Relaxed structures from a DFT study of Ba on Mg's site in MgZnSe2 (P-4m2)

They can include metastable forms and reference structures, such as a clean host or a free molecule. Learned potentials proposed many of the starting structures, and made any amorphous part.

A periodic cell (BaMg11Se24Zn12), relaxed in r2SCAN+rVV10 with forces of up to 0.20 eV/Å left:
48
Lattice="-4.0806 -8.1612 -5.8158 4.0806 -8.1612 5.8158 -8.1612 4.0806 5.8158" pbc="T T T"
Ba -4.081 -8.159 -5.789
Zn -1.977 -10.284 -2.809
Zn -6.156 -6.042 -2.822
Se -2.037 -8.156 -1.57
Se -2.009 -12.343 -1.486
Se -6.12 -8.145 -1.531
Se -6.064 -4.002 -1.469
Se -1.975 -3.984 -1.465
Mg -8.147 -8.157 0
Mg -4.061 -8.118 -0.046
Mg -8.076 -4.056 0.027
Mg -4.024 -4.056 0.024
Se -4.034 -10.172 1.42
Se -0.06 -10.167 1.453
Se -0.081 -6.154 1.47
Se -8.176 -6.117 1.525
Se -4.095 -6.111 1.511
Se -8.163 -2.021 1.546
Se -4.063 -2.028 1.554
Se 0.033 -13.891 1.827
Se 0.007 -2.422 1.84
Zn -6.061 -10.167 2.788
Zn 1.969 -10.246 2.805
Zn 1.962 -6.098 2.806
Zn -2.057 -10.191 2.883
Zn -6.125 -6.122 2.892
Zn -2.071 -6.127 2.907
Zn -6.111 -2.04 2.911
Zn -2.088 -2.105 3.024
Zn -10.127 -1.955 3.012
Se -5.731 -12.241 4.008
Se 1.67 -8.176 4.013
Se -6.144 -8.18 4.249
Se -2.152 -8.168 4.267
Se -6.126 -4.087 4.276
Se -6.093 0.013 4.279
Se -2.096 -4.152 4.369
Mg -4.143 -8.164 5.814
Mg -0.12 -8.21 5.766
Mg -8.146 -8.111 5.807
Mg -8.178 -4.076 5.769
Mg 0.003 -4.108 5.803
Mg -8.106 -0.048 5.825
Mg -4.133 -4.108 5.855
Se 0.088 -6.182 7.272
Se -4.098 -2.041 7.33
Se -4.082 -6.145 7.359
Zn -1.956 -6.17 8.624

A periodic cell (BaMg11Se24Zn12, charge +1, atomic moments summing to 0.7 μB), relaxed in r2SCAN+rVV10 with forces of up to 0.24 eV/Å left:
48
Lattice="-4.0806 -8.1612 -5.8158 4.0806 -8.1612 5.8158 -8.1612 4.0806 5.8158" pbc="T T T"
Ba -4.048 -8.167 -5.012
Zn -6.238 -5.96 -2.839
Se -6.056 -8.159 -1.68
Se -2.104 -8.175 -1.716
Se -1.991 -12.359 -1.466
Se -6.151 -3.96 -1.462
Se -1.975 -3.959 -1.444
Mg -4.07 -8.173 -0.07
Mg -8.208 -4.053 -0.032
Mg -4.065 -4.07 -0.01
Se -4.068 -6.136 1.447
Se -4.074 -10.197 1.455
Se -0.01 -10.072 1.528
Se -0.016 -6.255 1.526
Se -8.166 -6.14 1.45
Se -8.195 -2.019 1.505
Se -4.059 -2.027 1.486
Se -0.005 -13.565 1.865
Se -0.002 -2.763 1.869
Zn -6.116 -10.231 2.835
Zn -6.104 -6.117 2.816
Zn -6.11 -2.048 2.832
Zn -2.077 -10.157 2.871
Zn -10.093 -6.305 2.941
Zn -2.079 -6.157 2.883
Zn -2.15 -2.199 2.987
Zn -10.121 -1.864 2.982
Se -6.101 -12.239 4.204
Se -6.083 -8.154 4.19
Se -6.146 -4.087 4.205
Se -6.053 -0.013 4.204
Se -2.078 -8.162 4.277
Se 2.028 -8.142 4.265
Se -2.12 -4.196 4.364
Mg -0.022 -8.155 5.742
Mg -8.073 -7.947 5.698
Mg -8.221 -4.084 5.656
Mg -8.048 -0.218 5.706
Mg -4.016 -0.015 5.722
Mg -4.107 -8.144 5.79
Mg -4.182 -4.105 5.834
Mg -0.009 -4.097 5.798
Se -4.106 -6.137 7.333
Se 0.01 -6.135 7.309
Se -4.081 -2.023 7.279
Zn -6.112 -6.051 8.716
Zn -2.043 -6.102 8.672
Zn -6.094 -2.093 8.678

A periodic cell (BaMg11Se24Zn12, charge +2), relaxed in r2SCAN+rVV10 with forces of up to 0.22 eV/Å left:
48
Lattice="-4.0806 -8.1612 -5.8158 4.0806 -8.1612 5.8158 -8.1612 4.0806 5.8158" pbc="T T T"
Se -4.175 -7.051 -4.113
Se -4.082 -9.327 -3.336
Zn -2.167 -6.255 -3.025
Zn -6.177 -6.179 -2.76
Zn -1.784 -9.88 -2.528
Se -2.113 -4.132 -1.749
Se -2.128 -12.14 -1.607
Se -6.065 -4.057 -1.541
Se -6.364 -7.977 -1.163
Se -1.8 -7.856 -1.156
Mg -4.081 -12.161 0.025
Mg -4.024 -4.069 -0.029
Mg -8.128 -4.03 -0.045
Mg -4.113 -8.034 0.066
Mg 0.187 -8.124 0.482
Se 0.003 -5.748 1.433
Se -3.905 -1.972 1.445
Se -0.115 -10.388 1.491
Se -4.071 -10.123 1.495
Se -8.221 -5.959 1.635
Se -4.124 -5.998 1.585
Se -8.143 -2.003 1.557
Zn -5.927 -2.029 2.741
Zn -2.033 -6.011 2.838
Zn -6.09 -10.176 2.865
Zn -2.125 -10.17 2.946
Zn -6.142 -6 2.965
Zn -2.302 -1.816 3.299
Se 1.923 -8.121 4.043
Se -6.037 -12.19 4.222
Se -2.039 -8.079 4.216
Se -6.106 0.019 4.155
Se -6.037 -8.12 4.26
Se -2.026 -4.005 4.297
Se -6.184 -3.918 4.378
Mg -8.173 -1.513 4.632
Ba -8.234 2.152 5.344
Mg -8.172 -7.991 5.47
Mg 0.02 -8.104 5.683
Mg -4.02 -8.101 5.826
Mg -4.057 -4.012 5.816
Mg -4.361 0.098 6.04
Se 0.15 -6.104 7.249
Se -4.034 -6.064 7.333
Se -4.071 -2.002 7.362
Zn -6.213 -6.088 8.501
Zn -1.848 -5.979 8.568
Zn -6.133 -1.96 8.614

A periodic cell (BaMg11Se24Zn12, charge +1, net moment 1 μB), relaxed in HSE06:
48
Lattice="-4.0806 -8.1612 -5.8158 4.0806 -8.1612 5.8158 -8.1612 4.0806 5.8158" pbc="T T T"
Ba -4.05 -8.163 -5.033
Zn -6.242 -5.963 -2.837
Se -6.051 -8.16 -1.673
Se -2.105 -8.175 -1.711
Se -1.998 -12.361 -1.467
Se -6.143 -3.965 -1.456
Se -1.981 -3.959 -1.444
Mg -4.066 -8.171 -0.072
Mg -8.211 -4.053 -0.035
Mg -4.062 -4.071 -0.004
Se -4.081 -10.192 1.448
Se -8.165 -6.14 1.438
Se -4.069 -6.139 1.443
Se -0.01 -10.086 1.522
Se -0.01 -6.244 1.519
Se -8.193 -2.02 1.495
Se -4.062 -2.025 1.482
Se -0.001 -13.578 1.848
Se 0.001 -2.744 1.851
Zn -6.12 -10.235 2.843
Zn -6.107 -6.118 2.816
Zn -6.114 -2.047 2.836
Zn -2.083 -10.16 2.87
Zn -10.085 -6.303 2.943
Zn -2.077 -6.157 2.884
Zn -2.155 -2.199 2.992
Zn -10.113 -1.867 2.984
Se -6.122 -12.235 4.234
Se -6.084 -8.155 4.192
Se -6.147 -4.089 4.212
Se -6.052 -0.008 4.208
Se -2.083 -8.163 4.284
Se 2.044 -8.145 4.291
Se -2.116 -4.194 4.372
Mg -0.019 -8.156 5.74
Mg -8.074 -7.951 5.688
Mg -8.222 -4.085 5.658
Mg -8.049 -0.214 5.698
Mg -4.015 -0.016 5.718
Mg -4.113 -8.143 5.789
Mg -4.183 -4.106 5.833
Mg -0.008 -4.096 5.802
Se -4.103 -6.136 7.33
Se 0.007 -6.138 7.302
Se -4.078 -2.024 7.271
Zn -2.045 -6.09 8.682
Zn -6.108 -6.045 8.72
Zn -6.086 -2.103 8.683

A periodic cell (BaMg11Se24Zn12), relaxed in HSE06:
48
Lattice="-4.0806 -8.1612 -5.8158 4.0806 -8.1612 5.8158 -8.1612 4.0806 5.8158" pbc="T T T"
Ba -4.082 -8.164 -5.794
Zn -1.982 -10.28 -2.812
Zn -6.147 -6.044 -2.823
Zn -1.967 -6.034 -2.803
Se -2.032 -8.155 -1.562
Se -2.01 -12.345 -1.486
Se -6.121 -8.145 -1.521
Se -6.065 -4.002 -1.462
Se -1.972 -3.981 -1.46
Mg -8.148 -8.158 0.002
Mg -4.057 -8.115 -0.049
Mg -8.08 -4.054 0.029
Mg -4.021 -4.055 0.024
Se -4.037 -10.171 1.41
Se -0.057 -10.173 1.446
Se -0.084 -6.151 1.462
Se -8.178 -6.116 1.519
Se -4.098 -6.11 1.504
Se -8.162 -2.019 1.544
Se -4.059 -2.028 1.548
Se 0.038 -13.923 1.796
Se 0.006 -2.394 1.815
Zn -6.059 -10.172 2.791
Zn 1.972 -10.24 2.81
Zn 1.961 -6.106 2.806
Zn -2.06 -10.194 2.879
Zn -6.128 -6.12 2.891
Zn -2.075 -6.126 2.909
Zn -6.107 -2.035 2.91
Zn -2.086 -2.104 3.025
Se -5.757 -12.243 4.037
Se 1.688 -8.175 4.041
Se -6.144 -8.181 4.251
Se -2.152 -8.171 4.273
Se -6.125 -4.083 4.279
Se -6.094 0.016 4.284
Se -2.096 -4.151 4.377
Mg -4.146 -8.165 5.813
Mg -0.119 -8.209 5.768
Mg -8.145 -8.118 5.804
Mg -8.175 -4.077 5.769
Mg 0.005 -4.11 5.803
Mg -8.105 -0.042 5.826
Mg -4.135 -4.108 5.856
Se 0.09 -6.182 7.271
Se -4.096 -2.04 7.326
Se -4.082 -6.148 7.352
Zn -1.957 -6.165 8.627

A periodic cell (BaMg11Se24Zn12, charge +1, net moment 1 μB), relaxed in HSE06 with forces of up to 0.16 eV/Å left:
48
Lattice="-4.0806 -8.1612 -5.8158 4.0806 -8.1612 5.8158 -8.1612 4.0806 5.8158" pbc="T T T"
Zn -6.078 -6.041 -2.788
Se -1.976 -12.375 -1.459
Se -6.067 -8.155 -1.53
Se -1.995 -8.206 -1.508
Se -6.144 -4.011 -1.435
Se -1.944 -4.047 -1.427
Mg -8.09 -8.178 0.008
Mg -4.038 -8.151 -0.009
Mg -4.051 -4.054 -0.002
Mg -8.193 -4.087 0.058
Se -0.102 -6.064 1.422
Se -4.088 -10.216 1.462
Se -8.13 -6.152 1.537
Se -4.095 -6.103 1.481
Se -3.977 -2.022 1.516
Se -0.035 -10.095 1.573
Se -8.094 -2.041 1.559
Se 0.103 -2.197 1.705
Se 0.12 -13.916 1.816
Zn -6.082 -10.24 2.9
Zn -2.136 -10.213 2.928
Zn -6.094 -6.126 2.897
Zn -2.094 -6.073 2.877
Zn -6.027 -2.05 2.905
Zn -10.089 -6.206 2.994
Zn -1.972 -2.09 2.985
Zn -10.038 -2.038 3.034
Se 1.378 -8.265 3.743
Se -6.041 -12.279 4.235
Se -2.207 -8.138 4.227
Se -6.133 -8.179 4.27
Se -6.079 -4.09 4.284
Se -2.046 -4.12 4.347
Se -6.019 -0.008 4.272
Mg -4.152 -8.193 5.836
Mg -0.268 -8.213 5.797
Mg -8.093 -8.074 5.838
Ba 3.566 -8.003 5.76
Mg -4.087 -4.1 5.837
Mg 0.02 -4.121 5.811
Mg -8.115 -4.032 5.775
Mg -8.027 0.063 5.802
Se -3.989 -6.15 7.331
Se 0.147 -6.192 7.28
Se -4.075 -2.063 7.348
Zn -6.209 -1.942 8.521
Zn -6.029 -6.343 8.607
Zn -1.895 -6.146 8.701

A periodic cell (BaMg11Se24Zn12, charge +2), relaxed in HSE06 with forces of up to 0.10 eV/Å left:
48
Lattice="-4.0806 -8.1612 -5.8158 4.0806 -8.1612 5.8158 -8.1612 4.0806 5.8158" pbc="T T T"
Se -4.172 -7.065 -4.107
Se -4.074 -9.317 -3.366
Zn -2.161 -6.24 -3.027
Zn -6.186 -6.177 -2.758
Zn -1.777 -9.879 -2.524
Se -2.095 -4.117 -1.734
Se -2.137 -12.144 -1.609
Se -6.059 -4.055 -1.532
Se -6.364 -7.977 -1.155
Se -1.799 -7.847 -1.156
Mg -4.083 -12.153 0.026
Mg -4.015 -4.071 -0.028
Mg -8.132 -4.03 -0.049
Mg -4.108 -8.03 0.062
Mg 0.183 -8.124 0.474
Se 0.003 -5.758 1.426
Se -3.902 -1.971 1.438
Se -0.123 -10.387 1.478
Se -4.079 -10.114 1.49
Se -8.219 -5.959 1.626
Se -4.123 -5.999 1.581
Se -8.14 -2.007 1.557
Zn -5.922 -2.018 2.746
Zn -2.032 -6.009 2.84
Zn -6.095 -10.189 2.879
Zn -2.131 -10.168 2.947
Zn -6.14 -6.002 2.967
Zn -2.3 -1.813 3.296
Se 1.946 -8.144 4.06
Se -6.054 -12.211 4.239
Se -2.048 -8.076 4.225
Se -6.127 0.033 4.173
Se -6.032 -8.124 4.265
Se -2.03 -4.002 4.308
Se -6.189 -3.915 4.378
Mg -8.174 -1.506 4.645
Ba -8.227 2.159 5.323
Mg -8.174 -7.982 5.454
Mg 0.024 -8.111 5.673
Mg -4.022 -8.104 5.832
Mg -4.067 -4.015 5.821
Mg -4.367 0.097 6.042
Se 0.155 -6.107 7.23
Se -4.031 -6.066 7.332
Se -4.071 -2.005 7.36
Zn -6.214 -6.092 8.491
Zn -1.842 -5.982 8.563
Zn -6.137 -1.977 8.62

A periodic cell (BaMg11Se24Zn12, charge +1, net moment 1 μB), relaxed in DD-RSH-CAM:
48
Lattice="-4.0806 -8.1612 -5.8158 4.0806 -8.1612 5.8158 -8.1612 4.0806 5.8158" pbc="T T T"
Ba -4.052 -8.162 -5.027
Zn -6.251 -5.958 -2.83
Se -6.048 -8.159 -1.665
Se -2.106 -8.176 -1.704
Se -2 -12.362 -1.45
Se -6.139 -3.963 -1.439
Se -1.982 -3.957 -1.427
Mg -4.066 -8.171 -0.075
Mg -8.207 -4.052 -0.035
Mg -4.061 -4.07 -0.002
Se -4.082 -10.191 1.432
Se -8.164 -6.14 1.419
Se -4.068 -6.14 1.426
Se -0.011 -10.086 1.503
Se -0.01 -6.246 1.501
Se -8.195 -2.02 1.48
Se -4.06 -2.022 1.467
Se -0.001 -13.572 1.841
Se 0.002 -2.748 1.843
Zn -6.121 -10.234 2.843
Zn -6.105 -6.117 2.813
Zn -6.114 -2.047 2.833
Zn -2.083 -10.16 2.869
Zn -10.075 -6.307 2.948
Zn -2.076 -6.156 2.883
Zn -2.163 -2.204 3
Zn -10.106 -1.864 2.991
Se -6.084 -8.154 4.205
Se -6.148 -4.089 4.225
Se -6.051 -0.009 4.222
Se -6.119 -12.235 4.251
Se -2.084 -8.163 4.297
Se 2.04 -8.144 4.306
Se -2.114 -4.197 4.389
Mg -0.022 -8.155 5.739
Mg -8.075 -7.949 5.686
Mg -8.223 -4.085 5.656
Mg -8.049 -0.217 5.697
Mg -4.012 -0.016 5.715
Mg -4.112 -8.144 5.788
Mg -4.183 -4.107 5.832
Mg -0.009 -4.097 5.805
Se -4.106 -6.137 7.315
Se 0.006 -6.139 7.288
Se -4.078 -2.023 7.253
Zn -2.047 -6.091 8.681
Zn -6.111 -6.046 8.72
Zn -6.087 -2.102 8.681

A periodic cell (BaMg11Se24Zn12), relaxed in DD-RSH-CAM:
48
Lattice="-4.0806 -8.1612 -5.8158 4.0806 -8.1612 5.8158 -8.1612 4.0806 5.8158" pbc="T T T"
Ba -4.084 -8.163 -5.795
Zn -1.978 -10.283 -2.808
Zn -6.151 -6.041 -2.82
Zn -1.965 -6.03 -2.8
Se -2.033 -8.154 -1.552
Se -2.009 -12.348 -1.47
Se -6.121 -8.144 -1.508
Se -6.061 -4 -1.445
Se -1.97 -3.978 -1.443
Mg -8.148 -8.157 0.001
Mg -4.057 -8.115 -0.05
Mg -8.078 -4.053 0.029
Mg -4.019 -4.054 0.026
Se -4.036 -10.171 1.393
Se -0.06 -10.171 1.429
Se -0.086 -6.154 1.445
Se -8.178 -6.115 1.504
Se -4.097 -6.11 1.49
Se -8.163 -2.02 1.53
Se -4.059 -2.026 1.534
Se 0.038 -13.92 1.788
Se 0.006 -2.397 1.807
Zn -6.057 -10.17 2.789
Zn 1.967 -10.243 2.808
Zn 1.958 -6.103 2.803
Zn -2.06 -10.194 2.878
Zn -6.127 -6.12 2.89
Zn -2.074 -6.126 2.909
Zn -6.107 -2.034 2.91
Zn -2.088 -2.105 3.028
Se -5.753 -12.243 4.047
Se 1.684 -8.176 4.049
Se -6.145 -8.181 4.266
Se -2.155 -8.171 4.288
Se -6.124 -4.083 4.293
Se -6.094 0.017 4.299
Se -2.096 -4.152 4.393
Mg -4.147 -8.165 5.813
Mg -0.121 -8.21 5.766
Mg -8.146 -8.118 5.805
Mg -8.175 -4.077 5.766
Mg 0.005 -4.111 5.803
Mg -8.105 -0.042 5.828
Mg -4.135 -4.109 5.858
Se 0.091 -6.184 7.255
Se -4.083 -6.149 7.34
Se -4.096 -2.04 7.313
Zn -1.955 -6.168 8.624

A periodic cell (BaMg11Se24Zn12, charge +1, net moment 1 μB), relaxed in DD-RSH-CAM with forces of up to 0.13 eV/Å left:
48
Lattice="-4.0806 -8.1612 -5.8158 4.0806 -8.1612 5.8158 -8.1612 4.0806 5.8158" pbc="T T T"
Zn -6.08 -6.036 -2.782
Se -6.067 -8.155 -1.518
Se -1.997 -8.208 -1.495
Se -1.971 -12.378 -1.438
Se -6.143 -4.007 -1.415
Se -1.943 -4.045 -1.408
Mg -8.088 -8.178 0.007
Mg -4.039 -8.152 -0.01
Mg -4.05 -4.054 -0.001
Mg -8.192 -4.086 0.059
Se -4.086 -10.216 1.445
Se -0.103 -6.069 1.408
Se -8.13 -6.152 1.521
Se -4.095 -6.104 1.465
Se -8.094 -2.04 1.545
Se -3.974 -2.019 1.499
Se -0.037 -10.082 1.557
Se 0.102 -2.203 1.696
Se 0.119 -13.912 1.808
Zn -6.079 -10.235 2.899
Zn -2.136 -10.215 2.927
Zn -6.093 -6.126 2.896
Zn -2.095 -6.073 2.877
Zn -6.026 -2.051 2.904
Zn -10.087 -6.209 2.998
Zn -1.975 -2.094 2.991
Zn -10.037 -2.036 3.038
Se 1.354 -8.268 3.734
Se -6.038 -12.278 4.248
Se -2.207 -8.138 4.239
Se -6.136 -8.178 4.289
Se -6.078 -4.091 4.299
Se -6.019 -0.009 4.288
Se -2.044 -4.123 4.366
Mg -4.15 -8.193 5.835
Mg -0.276 -8.212 5.799
Mg -8.093 -8.068 5.847
Ba 3.568 -8.004 5.759
Mg -4.086 -4.101 5.837
Mg 0.022 -4.122 5.812
Mg -8.117 -4.03 5.77
Mg -8.026 0.059 5.805
Se -3.986 -6.15 7.318
Se 0.153 -6.196 7.262
Se -4.073 -2.063 7.335
Zn -6.21 -1.93 8.515
Zn -6.034 -6.359 8.595
Zn -1.891 -6.147 8.699

A periodic cell (BaMg11Se24Zn12, charge +2), relaxed in DD-RSH-CAM with forces of up to 0.14 eV/Å left:
48
Lattice="-4.0806 -8.1612 -5.8158 4.0806 -8.1612 5.8158 -8.1612 4.0806 5.8158" pbc="T T T"
Se -4.186 -7.088 -4.127
Se -4.075 -9.31 -3.362
Zn -2.171 -6.238 -3.044
Zn -6.19 -6.173 -2.76
Zn -1.771 -9.871 -2.516
Se -2.089 -4.122 -1.724
Se -2.134 -12.142 -1.595
Se -6.058 -4.052 -1.513
Se -6.359 -7.971 -1.14
Se -1.803 -7.828 -1.148
Mg -4.083 -12.15 0.023
Mg -4.009 -4.073 -0.032
Mg -8.129 -4.027 -0.041
Mg -4.107 -8.027 0.063
Mg 0.173 -8.12 0.468
Se 0.006 -5.763 1.42
Se -3.884 -1.973 1.412
Se -0.129 -10.383 1.459
Se -4.08 -10.112 1.474
Se -8.224 -5.961 1.612
Se -4.122 -5.997 1.568
Se -8.137 -2.003 1.556
Zn -5.908 -2.02 2.735
Zn -2.032 -6.009 2.846
Zn -6.096 -10.189 2.88
Zn -2.132 -10.167 2.948
Zn -6.142 -5.999 2.966
Zn -2.305 -1.811 3.301
Se 1.939 -8.155 4.062
Se -2.05 -8.076 4.243
Se -6.131 0.026 4.183
Se -6.044 -12.217 4.25
Se -6.032 -8.124 4.282
Se -2.034 -4.004 4.325
Se -6.194 -3.908 4.392
Mg -8.175 -1.502 4.656
Ba -8.228 2.154 5.337
Mg -8.175 -7.985 5.456
Mg 0.026 -8.11 5.67
Mg -4.022 -8.105 5.837
Mg -4.071 -4.018 5.823
Mg -4.364 0.097 6.037
Se 0.16 -6.104 7.208
Se -4.03 -6.066 7.324
Se -4.073 -2.004 7.344
Zn -6.218 -6.104 8.485
Zn -1.837 -5.99 8.558
Zn -6.133 -1.976 8.629
